DFT results

Si0.5Ge0.5(100)-(2×1), with one F on each dimer atom, etch step F2(g) → F (on a further Si) + F (on the site's own Si), with the surface's Ge-Si and Si-Ge parted (the first reaction of F2 near the Si-Si back bond of (*Ge)(*Si)SiF2; once the site has reacted with 1 F2), at a site with one Si that starts bonded to F at 1.59, F at 1.59, Si at 2.34 and Ge at 2.38 Å, 1.22 nm² cell; r2SCAN+rVV10 (remark: this method missed its lab check on barriers; another bond may react more easily; one random arrangement of the alloy; the saddle may be that of another motion); activation energy from the adsorbed state 0.04 eV; E(TS) − E(separated reactants) -0.15 eV; reverse barrier 7.06 eV; ΔE‡_overall (maximum of E_j − E_i with state j after state i) 0.04 eV
Ge(110), with one F on each top Ge atom, etch step (*Ge)(*GeF)2GeF + MeOH(g) → (*Ge)(*GeF)2Ge(OCH3) + HF(g) (MeOH replacing F), 1.36 nm² cell; r2SCAN+rVV10 (remark: this method missed its lab check on barriers); activation energy from the adsorbed state 0.61 eV; energy of the transition state relative to the isolated reactants -0.16 eV; reverse activation barrier relative to an intermediate 0.37 eV; overall barrier including desorption (largest rise from any state to a later one) 0.72 eV